Q: What does rev-vdW-DF2 give for an ordered monolayer of the thiol C18H38S (R-SH → RS* + ½ H2, R = octadecyl) on bare Ti(0001) (5.39 molecules per nm², 2 per cell) (remark: not checked against measurements; r2SCAN+rVV10's magnetism here may be an artefact; without spin, though the layer may be magnetic)?
A: The per-molecule reaction energy ΔEr (from the uncoated surface and gaseous reactant, ΔEr < 0 favorable) is -4.25 eV and the monolayer formation energy per unit area from the uncoated surface and the gas (negative if favourable) is -22.9 eV/nm².

Q: What does optB88-vdW on rev-vdW-DF2 geometries give for an ordered monolayer of the sulfonic acid C4H10O3S (R-SO3H → RSO3* + H*, R = butyl, H* on a surface anion) on clean GaN(10-10) surface (4.06 molecules per nm², 2 per cell) (remark: not checked against measurements)?
A: The per-molecule reaction energy ΔEr (from the uncoated surface and gaseous reactant, ΔEr < 0 favorable) is -3.99 eV.

Task: estimate the r2SCAN+rVV10 on rev-vdW-DF2 geometries result for an ordered monolayer of the phosphonic acid C10H6F17O3P (R-PO(OH)2 → RPO3* + H2, R = 1H,1H,2H,2H-perfluorodecyl) on (111) face of bare aluminum (2.9 molecules per nm², 1 per cell) (remark: not checked against measurements; a thicker slab binds a little more weakly).
Answer: per-molecule reaction energy ΔEr (from the uncoated surface and gaseous reactant, ΔEr < 0 favorable) -4.16 eV

Q: What does r2SCAN+rVV10 on rev-vdW-DF2 geometries give for an ordered monolayer of the carboxylic acid C3H6O2 (R-COOH → RCOO* + ½ H2, R = ethyl) on (110) face of bare tantalum (3.72 molecules per nm², 2 per cell) (remark: not checked against measurements; a carboxylate has bent over, and binds through its carbon too)?
A: The per-molecule reaction energy ΔEr (from the uncoated surface and gaseous reactant, ΔEr < 0 favorable) is -3.97 eV.

Task: estimate the rev-vdW-DF2 result for an ordered monolayer of the phosphonic acid C18H39O3P (R-PO(OH)2 → RPO3H* + ½ H2, R = octadecyl) on bare Rh(111) (3.22 molecules per nm², 1 per cell) (remark: not checked against measurements).
Answer: per-molecule reaction energy ΔEr (from the uncoated surface and gaseous reactant, ΔEr < 0 favorable) -2.80 eV, monolayer formation energy per unit area from the uncoated surface and the gas (negative if favourable) -9.0 eV/nm² and bare-substrate work function 5.46 eV

Q: What does optB88-vdW on rev-vdW-DF2 geometries give for an ordered monolayer of the phosphonic acid C6H7O3P (R-PO(OH)2 → RPO3H* + ½ H2, R = phenyl) on bare Pd(111) (5.09 molecules per nm², 2 per cell) (remark: not checked against measurements; r2SCAN+rVV10's magnetism here may be an artefact; without spin, though the layer may be magnetic)?
A: The per-molecule reaction energy ΔEr (from the uncoated surface and gaseous reactant, ΔEr < 0 favorable) is -1.47 eV.

Q: What does rev-vdW-DF2 give for an ordered monolayer of the phosphonic acid C2H7O3P (R-PO(OH)2 → RPO3H* + ½ H2, R = ethyl) on clean RuAl(110) surface (3.19 molecules per nm², 2 per cell) (remark: not checked against measurements; r2SCAN+rVV10's magnetism here may be an artefact)?
A: The per-molecule reaction energy ΔEr (from the uncoated surface and gaseous reactant, ΔEr < 0 favorable) is -2.09 eV, the monolayer formation energy per unit area from the uncoated surface and the gas (negative if favourable) is -6.7 eV/nm² and the bare-substrate work function is 4.94 eV.

Task: estimate the rev-vdW-DF2 result for an ordered monolayer of the silanetriol C10H7F17O3Si (O-H* + R-Si(OH)3 → O-Si(OH)2R* + H2O, R = 1H,1H,2H,2H-perfluorodecyl) on hydroxylated wurtzite ZnO(0001), with 5.6 bridging OH per nm² (3.7 molecules per nm², 2 per cell) (remark: not checked against measurements; the polar slab has an unscreened field; the silanes aren't cross-linked; protons moved, so the layer isn't quite the equation's product; includes a rearrangement of the surface).
Answer: per-molecule reaction energy ΔEr (from the uncoated surface and gaseous reactant, ΔEr < 0 favorable) -1.97 eV and monolayer formation energy per unit area from the uncoated surface and the gas (negative if favourable) -7.3 eV/nm²

Q: What does r2SCAN+rVV10 on rev-vdW-DF2 geometries give for an ordered monolayer of the alcohol C8H18O (R-OH → RO* + H*, R = octyl, H* on a surface anion) on clean AlN(10-10) surface (2.59 molecules per nm², 2 per cell) (remark: not checked against measurements)?
A: The per-molecule reaction energy ΔEr (from the uncoated surface and gaseous reactant, ΔEr < 0 favorable) is -3.93 eV.

Task: estimate the r2SCAN+rVV10 on rev-vdW-DF2 geometries result for an ordered monolayer of the carboxylic acid C12H25NO2 (R-COOH → RCOO* + ½ H2, R = 11-aminoundecyl) on (0001) face of bare cobalt (4.76 molecules per nm², 1 per cell) (remark: not checked against measurements).
Answer: per-molecule reaction energy ΔEr (from the uncoated surface and gaseous reactant, ΔEr < 0 favorable) -2.10 eV and bare-substrate work function 5.12 eV

Task: estimate the rev-vdW-DF2 result for an ordered monolayer of the alcohol C18H38O (R-OH → RO* + ½ H2, R = octadecyl) on bare Au(111) (4.58 molecules per nm², 1 per cell) (remark: not checked against measurements; without the herringbone reconstruction).
Answer: per-molecule reaction energy ΔEr (from the uncoated surface and gaseous reactant, ΔEr < 0 favorable) -0.65 eV, monolayer formation energy per unit area from the uncoated surface and the gas (negative if favourable) -3.0 eV/nm² and bare-substrate work function 5.44 eV

Q: What does r2SCAN+rVV10 on rev-vdW-DF2 geometries give for an ordered monolayer of the carboxylic acid C7HF5O2 (R-COOH → RCOO* + H*, R = pentafluorophenyl, H* on a surface anion) on bare monoclinic WO3(001) (1.84 molecules per nm², 1 per cell) (remark: not checked against measurements; protons moved, so the layer isn't quite the equation's product)?
A: The per-molecule reaction energy ΔEr (from the uncoated surface and gaseous reactant, ΔEr < 0 favorable) is -1.64 eV.

Task: estimate the BEEF-vdW on rev-vdW-DF2 geometries result for an ordered monolayer of the alkene C6H12 (C-H* + R-CH=CH2 → C-CH2CH2R*, R = butyl) on diamond(111):H at full coverage (one H per topmost C atom) (4.56 molecules per nm², 1 per cell) (remark: not checked against measurements).
Answer: per-molecule reaction energy ΔEr (from the uncoated surface and gaseous reactant, ΔEr < 0 favorable) -0.27 eV

Task: estimate the rev-vdW-DF2 result for an ordered monolayer of the sulfonic acid C18H38O3S (R-SO3H → RSO3* + H*, R = octadecyl, H* on a surface anion) on bare tetragonal SrTiO3(001), TiO2-ended (3.3 molecules per nm², 1 per cell) (remark: not checked against measurements).
Answer: per-molecule reaction energy ΔEr (from the uncoated surface and gaseous reactant, ΔEr < 0 favorable) -4.17 eV and monolayer formation energy per unit area from the uncoated surface and the gas (negative if favourable) -13.8 eV/nm²

Q: What does optB88-vdW on rev-vdW-DF2 geometries give for an ordered monolayer of the alkyne C20H38 (R-C≡CH → RCC* + ½ H2, R = octadecyl) on clean TiN(100) surface (3.2 molecules per nm², 2 per cell) (remark: not checked against measurements)?
A: The per-molecule reaction energy ΔEr (from the uncoated surface and gaseous reactant, ΔEr < 0 favorable) is -2.53 eV.

Q: What does rev-vdW-DF2 give for an ordered monolayer of the alkyne C12H5F17 (R-C≡CH → RCC* + ½ H2, R = 1H,1H,2H,2H-perfluorodecyl) on bare Cu(100) (2.63 molecules per nm², 1 per cell) (remark: not checked against measurements)?
A: The per-molecule reaction energy ΔEr (from the uncoated surface and gaseous reactant, ΔEr < 0 favorable) is -1.77 eV, the monolayer formation energy per unit area from the uncoated surface and the gas (negative if favourable) is -4.7 eV/nm² and the bare-substrate work function is 4.81 eV.

Task: estimate the BEEF-vdW on rev-vdW-DF2 geometries result for an ordered monolayer of the phosphonic acid C4H11O3P (R-PO(OH)2 → RPO3H* + H*, R = butyl, H* on a surface anion) on uncoated rutile-phase GeO2(110) (2.8 molecules per nm², 1 per cell) (remark: not checked against measurements; sensitive to the slab's thickness).
Answer: per-molecule reaction energy ΔEr (from the uncoated surface and gaseous reactant, ΔEr < 0 favorable) -2.43 eV

Task: estimate the rev-vdW-DF2 result for an ordered monolayer of the carboxylic acid C7H5F9O2 (R-COOH → RCOO* + ½ H2, R = 1H,1H,2H,2H-perfluorohexyl) on (111) face of bare nickel (3.21 molecules per nm², 1 per cell) (remark: not checked against measurements).
Answer: per-molecule reaction energy ΔEr (from the uncoated surface and gaseous reactant, ΔEr < 0 favorable) -1.23 eV, monolayer formation energy per unit area from the uncoated surface and the gas (negative if favourable) -4.0 eV/nm² and bare-substrate work function 5.36 eV

Task: estimate the optB88-vdW on rev-vdW-DF2 geometries result for an ordered monolayer of the amine C10H6F17N (R-NH2 → RNH2*, R = 1H,1H,2H,2H-perfluorodecyl) on bare CoSi2(111), ending in a Si-Co-Si trilayer (3.28 molecules per nm², 2 per cell) (remark: not checked against measurements).
Answer: per-molecule reaction energy ΔEr (from the uncoated surface and gaseous reactant, ΔEr < 0 favorable) -1.83 eV

Q: What does rev-vdW-DF2 give for an ordered monolayer of the thiol C8H18S (R-SH → RS* + ½ H2, R = octyl) on clean TiC(100) surface (3.57 molecules per nm², 1 per cell) (remark: not checked against measurements)?
A: The per-molecule reaction energy ΔEr (from the uncoated surface and gaseous reactant, ΔEr < 0 favorable) is -1.53 eV, the monolayer formation energy per unit area from the uncoated surface and the gas (negative if favourable) is -5.5 eV/nm² and the bare-substrate work function is 4.68 eV.

Task: estimate the r2SCAN+rVV10 on rev-vdW-DF2 geometries result for an ordered monolayer of the alcohol C10H5F17O (R-OH → RO* + H*, R = 1H,1H,2H,2H-perfluorodecyl, H* on a surface anion) on adsorbate-free hexagonal-phase La2O3(0001) (2.99 molecules per nm², 2 per cell) (remark: not checked against measurements; includes a rearrangement of the surface).
Answer: per-molecule reaction energy ΔEr (from the uncoated surface and gaseous reactant, ΔEr < 0 favorable) -2.17 eV

Q: What does r2SCAN+rVV10 on rev-vdW-DF2 geometries give for an ordered monolayer of the phosphonic acid C4H11O3P (R-PO(OH)2 → RPO3H* + ½ H2, R = butyl) on (110) face of bare niobium (5.21 molecules per nm², 2 per cell) (remark: not checked against measurements)?
A: The per-molecule reaction energy ΔEr (from the uncoated surface and gaseous reactant, ΔEr < 0 favorable) is -3.45 eV and the bare-substrate work function is 4.67 eV.

Task: estimate the BEEF-vdW on rev-vdW-DF2 geometries result for an ordered monolayer of the carboxylic acid C19H38O2 (R-COOH → RCOO* + H*, R = octadecyl, H* on a surface anion) on clean RuO2(110) surface (2.55 molecules per nm², 1 per cell) (remark: not checked against measurements; r2SCAN+rVV10's magnetism here may be an artefact; without spin, though the layer may be magnetic).
Answer: per-molecule reaction energy ΔEr (from the uncoated surface and gaseous reactant, ΔEr < 0 favorable) -3.39 eV

Q: What does BEEF-vdW on rev-vdW-DF2 geometries give for an ordered monolayer of the thiol C12H23F3S (R-SH → RS* + H*, R = 12,12,12-trifluorododecyl, H* on a surface anion) on uncoated rutile-phase SnO2(110) (2.33 molecules per nm², 1 per cell) (remark: not checked against measurements; sensitive to the slab's thickness)?
A: The per-molecule reaction energy ΔEr (from the uncoated surface and gaseous reactant, ΔEr < 0 favorable) is -2.41 eV.

Task: estimate the optB88-vdW on rev-vdW-DF2 geometries result for an ordered monolayer of the alcohol C10H5F17O (R-OH → RO* + H*, R = 1H,1H,2H,2H-perfluorodecyl, H* on a surface anion) on bare m-HfO2(001) surface (3.79 molecules per nm², 1 per cell) (remark: not checked against measurements; the surface may rebuild to a lower form).
Answer: per-molecule reaction energy ΔEr (from the uncoated surface and gaseous reactant, ΔEr < 0 favorable) -3.25 eV

Q: What does r2SCAN+rVV10 on rev-vdW-DF2 geometries give for an ordered monolayer of the phosphonic acid C8H19O3P (R-PO(OH)2 → RPO3* + H2, R = octyl) on (111) face of bare iridium (5.24 molecules per nm², 1 per cell) (remark: not checked against measurements; a thicker slab probably binds a little more strongly)?
A: The per-molecule reaction energy ΔEr (from the uncoated surface and gaseous reactant, ΔEr < 0 favorable) is -1.74 eV.

Task: estimate the rev-vdW-DF2 result for an ordered monolayer of the aminosilane C15H33NSi (O-H* + R-SiMe2(NMe2) → O-SiMe2R* + HNMe2, R = undec-10-enyl) on α-Al2O3(0001) (hydroxylated, 15.3 μ-OH/nm²) (3.41 molecules per nm², 2 per cell) (remark: not checked against measurements).
Answer: per-molecule reaction energy ΔEr (from the uncoated surface and gaseous reactant, ΔEr < 0 favorable) -0.08 eV and monolayer formation energy per unit area from the uncoated surface and the gas (negative if favourable) -0.3 eV/nm²

Q: What does r2SCAN+rVV10 on rev-vdW-DF2 geometries give for an ordered monolayer of the thiol C8H18S (R-SH → RS* + H*, R = octyl, H* on a surface anion) on clean MgO(100) surface (3.25 molecules per nm², 2 per cell) (remark: not checked against measurements; protons moved, so the layer isn't quite the equation's product)?
A: The per-molecule reaction energy ΔEr (from the uncoated surface and gaseous reactant, ΔEr < 0 favorable) is -1.23 eV.

Task: estimate the optB88-vdW on rev-vdW-DF2 geometries result for an ordered monolayer of the carboxylic acid C12H22O2 (R-COOH → RCOO* + ½ H2, R = undec-10-enyl) on bare Mo(110) (4.09 molecules per nm², 2 per cell) (remark: not checked against measurements; a carboxylate has bent over, and binds through its carbon too).
Answer: per-molecule reaction energy ΔEr (from the uncoated surface and gaseous reactant, ΔEr < 0 favorable) -3.50 eV

Task: estimate the r2SCAN+rVV10 on rev-vdW-DF2 geometries result for an ordered monolayer of the thiol C11H22S (R-SH → RS* + ½ H2, R = undec-10-enyl) on (111) face of bare silver (3.97 molecules per nm², 2 per cell) (remark: not checked against measurements; without the metal adatoms that real thiolates bind).
Answer: per-molecule reaction energy ΔEr (from the uncoated surface and gaseous reactant, ΔEr < 0 favorable) -1.69 eV

Task: estimate the optB88-vdW on rev-vdW-DF2 geometries result for an ordered monolayer of the sulfonic acid C8H18O3S (R-SO3H → RSO3* + H*, R = octyl, H* on a surface anion) on bare β-Ga2O3(010) (4.37 molecules per nm², 3 per cell) (remark: not checked against measurements; the uncoated surface has a lower, rebuilt form).
Answer: per-molecule reaction energy ΔEr (from the uncoated surface and gaseous reactant, ΔEr < 0 favorable) -3.69 eV

Task: estimate the rev-vdW-DF2 result for an ordered monolayer of the thiol C2H6S (R-SH → RS* + H*, R = ethyl, H* on a surface anion) on uncoated rutile-phase TiO2(110) (3.49 molecules per nm², 2 per cell) (remark: not checked against measurements; sensitive to the slab's thickness; protons moved, so the layer isn't quite the equation's product).
Answer: per-molecule reaction energy ΔEr (from the uncoated surface and gaseous reactant, ΔEr < 0 favorable) -1.02 eV and monolayer formation energy per unit area from the uncoated surface and the gas (negative if favourable) -3.6 eV/nm²